compound & symmetry & case & functional & remark & density of states within about 0.2 eV of the Fermi level [states/eV per atom] \\
\hline
SnInPd(11-20) & P3m1, no. 156 & slab thickness = 8.6 Å & revPBE & doubtful & 0.471 \\